First-principles data

Calculations on an In atom (neighbours O at 2.11, 2.17, 2.23 and 2.30 Å; H at 1.74 Å; nearest metal Zn at 3.05 Å; 1.74 Å from the defect) at an O vacancy holding two H (charge 0; as two H on metals; the missing O was bonded to 3 In; nearest metals In at 2.0 Å, In at 2.3 Å, In at 2.8 Å, Zn at 3.5 Å and Zn at 3.6 Å) in amorphous In-Zn oxide (In:Zn = 1:5) with r²SCAN (remark: not checked against measurements; a learned potential made the glass; with the core hole its sign may differ) yield an initial-state In 1s core-level binding energy shift relative to the In average in the defect-free film of 0.28 eV and an initial-state contribution to the In 1s binding energy shift, referenced to the same atom with no defect present of 0.02 eV. Calculations on the bond-breaking step that turns adsorbed HCO into adsorbed CO plus hydrogen adatom on Ni/Si-terminated NiSi(111) with optB88-vdW//rev-vdW-DF2 (remark: not checked against measurements) yield a reaction energy E_rxn, non-interacting separate adsorbates of 0.48 eV. With HSE06, we obtain for a Si dangling bond backed by two Si and one O near the SiO2/Si0.75Ge0.25(001) interface, with the Si0.75Ge0.25 strained to Si (0.7 Å into the Si0.75Ge0.25 from interface 2, total charge 0, reaction: Si-H + H′2 → Si-H′ + HH′) (remark: one path at one site in one model; this method missed its lab check) an IS energy vs. isolated neutral passivated site + H2(g) of 0.79 eV and an energy at the top of the reaction barrier, taking the isolated uncharged passivated site plus H2 in vacuum as zero of 2.24 eV. Calculations on the reaction Si-O + HBr → Si-Br + H-O of one molecule with one Si-O bond in glassy Si2N2O (product state for one representative 1.63 Å bond, attacked Si coordinated to 2 O and 2 N, leaving O coordinated to 2 Si at 135° to that bond) with r2SCAN+rVV10 (remark: a learned potential made the glass) yield a Bader effective charge of the Si being attacked of 3.05 e, a Bader effective charge of the departing O atom of -1.49 e, a q_Bader(Br of the molecule) of -0.71 e and a Bader charge on the transferred H atom of 0.65 e. Calculations on L12 YPd3 (r2SCAN-optimized geometry) with r2SCAN + Boltzmann transport with a constant mean free path (remark: this method missed its lab check) yield an ordinary R_H at 295 K (low-field limit, negative if electron-like) of 1.36 ×10⁻¹⁰ m³/C. With r2SCAN+rVV10, we obtain for the methanol/Pd(111) adsorption system with a clean substrate surface (non-dissociative adsorption, θ = 0.95 nm⁻²) a distortion energy of the surface on adsorption of 0.01 eV, a molecular deformation energy on adsorption of 0.01 eV, an interaction term of the adsorption energy, with adsorbate and surface in their deformed geometries of -0.71 eV, a nonlocal dispersion component of E_ads of -0.23 eV, a ZPE change on adsorption of 0.03 eV and a maximum adsorbate vibrational wavenumber (harmonic approximation) of 3714 cm^-1. With PW6B95-D3(BJ)//ωB97X-D3(BJ), we obtain for the gas-phase ligand-exchange reaction Nb(CH3)3Cl2 + AlCl3 → Nb(CH3)2Cl3 + Al(CH3)Cl2 (remark: not checked against measurements) an enthalpy change from reactants to products at 298 K of -16.0 kJ mol⁻¹. Calculations on the gas-phase ion-pair formation e⁻ + NbO(OMe)2 → NbO(OMe)⁺ + OCH3⁻ + e⁻ with CCSD(T)//ωB97X-D3(BJ) (remark: not checked against measurements; some of this molecule's thresholds have a large triples correction) yield a reaction threshold energy from thermochemistry at 0 K of 10.37 eV. With transition-state theory on optB88-vdW//r2SCAN+rVV10, we obtain for the reaction [C6H5N]H* + HfCp2Me2 → [C6H5N]Hf(C5H5)2Me* + CH4 (HfCp2Me2 = bis(cyclopentadienyl)dimethylhafnium) at a full inhibitor layer of aniline (bound by aniline → C6H6N* + ½ H2; 2.0 per nm²) on pristine W(110) (1.48 nm² surface unit cell, gas-phase pressure of 10 Pa) (remark: not checked against measurements; with estimated vibrations) a log10(net TOF / s⁻¹) at 150 °C, without competing reactions of -0.4, a log10(net TOF / s⁻¹) at 250 °C, without competing reactions of -1.1 and a log10(net TOF / s⁻¹) at 350 °C, without competing reactions of -1.5. Calculations on SiH4/chlorinated rutile-TiO2(110) (Cl_t 2.6 nm⁻², Cl_br 2.6 nm⁻²) (non-dissociative adsorption, θ = 0.87 nm⁻²) with ωB97M-V//r2SCAN+rVV10 (remark: not checked against measurements; depends on the slab's thickness; at best metastable, as a reacted form is lower in r2SCAN+rVV10) yield a binding energy to the surface (negative if bound) of -0.63 eV. With r2SCAN+rVV10, we obtain for CF4 on O-precovered Ir(111) (quarter monolayer, fcc hollows, 2×2 periodicity) (non-dissociative adsorption, θ = 0.98 nm⁻²) a distortion energy of the surface on adsorption of 0.00 eV, a molecular deformation energy on adsorption of 0.00 eV, an interaction term of the adsorption energy, with adsorbate and surface in their deformed geometries of -0.30 eV, a nonlocal dispersion component of E_ads of -0.23 eV, a ZPE change on adsorption of 0.01 eV and a maximum adsorbate vibrational wavenumber (harmonic approximation) of 1248 cm^-1. With r2SCAN-D4//ωB97X-D3(BJ), we obtain for the gas-phase dissociative electron attachment e⁻ + SbCl2(NHMe) → SbCl2⁻ + NHMe (remark: not checked against measurements; a ground state's spin is unsure) a reaction threshold energy from thermochemistry at 0 K of 0.70 eV. Calculations on off-center B_Al in copper dialuminide (I4/mcm) with r2SCAN + defect scattering theory (remark: not checked against measurements) yield a direction-averaged residual resistivity per atomic percent in the dilute limit of 7.05 μΩ cm per at.%, a specific residual resistivity along the a axis (dilute limit) of 7.34 μΩ cm per at.% and a Δρ_0,c per at.% in the dilute limit of 6.46 μΩ cm per at.%. With ωB97M-V//ωB97X-D3(BJ), we obtain for the gas-phase dissociative electron attachment e⁻ + TiCl3(OPh) → TiCl2(OPh) + Cl⁻ (remark: not checked against measurements) a reaction threshold energy from thermochemistry at 0 K of 0.16 eV. With ωB97M-V/SMD//B3LYP-D4 with no outer waters, we obtain for the aqueous equilibrium [Ga(H2O)6]³⁺ + H2P2O7²⁻ ⇌ [Ga(H2P2O7)(H2O)4]⁺ + 2 H2O (ligand, in any protonation state: pyrophosphate) (remark: this method missed its lab check; the method's mean absolute error on like measurements is 8.1 log units) a log10 of the stability constant at 25 °C of 20.6 and a standard reaction free energy ΔG° at 25 °C of -117.7 kJ mol⁻¹. Calculations on B diffusing interstitially in trinickel silicide (Pm-3m) with RPBE on rescaled r2SCAN geometries (remark: not checked against measurements) yield a migration energy for three-dimensional diffusion excluding zero-point energy of 1.30 eV and a 3D diffusion barrier with r2SCAN zero-point correction of 1.25 eV. Calculations on NH3 adsorbed on the Si-terminated (10-11) surface of hexagonal MoSi2 with r2SCAN+rVV10//rev-vdW-DF2 (remark: the same calculation in rev-vdW-DF2 missed its lab check) yield a ΔE_ads (negative for stable adsorption) of -1.10 eV. Calculations on Mo-site Zr paired with a neighbouring Te vacancy in free-standing ML 2H-MoTe2 with HSE06 (remark: such sites, shapes and spins missed their lab check) yield a total magnetic moment (spin only) in charge state +1 of 1 μB, a nearest-neighbor distance of the Zr atom (to Te) in the +1 charge state of 2.73 angstrom, a Bader charge of the Zr atom in charge state +1 of 1.62 e, a nearest-neighbor distance of the Zr atom (to Te) in the 0 charge state of 2.83 angstrom, a Bader charge of the Zr atom in charge state 0 of 1.57 e and a total magnetic moment (spin only) in charge state -1 of 1 μB. With PBE0-D3(BJ)/SMD//B3LYP-D4 with no outer waters and a literature proton hydration energy, we obtain for WO2(OH)2(H2O)2(aq) = WO3(OH)⁻ + 2 H2O + H⁺ (remark: the same calculation in ωB97M-V/SMD missed its lab check; the method's mean absolute error on like measurements is 4.1 log units) a dissociation constant (pKa, 25 °C) of 0.2. With RPBE//rev-vdW-DF2, we obtain for the reaction Ti(NH)Br3* → TiNBr3* + H* on N/Ti-terminated TiN(100) an activation barrier relative to the adsorbed reactant of 1.63 eV. With scalar-relativistic MP2, we obtain for a two-atom system of uncharged C and Bi in free space (ΔE = E_pair − ΣE_atom, lowest electronic state identified) (remark: not checked against measurements; lacks spin-orbit coupling, which matters here) an E_int at R = 1.4 Å of 7.523 eV, an E_int at R = 1.5 Å of 3.193 eV, an E_int at R = 1.6 Å of 0.634 eV, an E_int at R = 1.8 Å of -1.622 eV and an E_int at R = 2 Å of -2.559 eV. Calculations on a Pt(C) center in titanium monocarbide (Fm-3m) with PBEsol on r2SCAN geometries (remark: not checked against measurements) yield an E_sol(Pt), μ_Pt = E_bulk(Pt), μ_C = E(diamond) of 4.89 eV. With r2SCAN+rVV10, we obtain for the reaction Cl* → Cl(g) (desorption of a radical) at a surface C atom at a step's edge on H-precovered 4H-SiC(0001) surface with bilayer steps, bare only where the reaction needs open sites (H* on an C next to the site, 2.62 nm² cell) a length of the C-Cl bond before it breaks of 1.84 Å. With scalar-relativistic LDA, we obtain for a two-atom system of uncharged N and Cd in free space (lowest-lying state found, central collision (b = 0), energy in the centre-of-mass frame) (remark: not checked against measurements) a distance of closest approach at 1 eV of 1.662 angstrom, a distance of closest approach at 3 eV of 1.522 angstrom, a distance of closest approach at 10 eV of 1.322 angstrom, a distance of closest approach at 30 eV of 1.103 angstrom, a distance of closest approach at 100 eV of 0.850 angstrom and a distance of closest approach at 300 eV of 0.642 angstrom.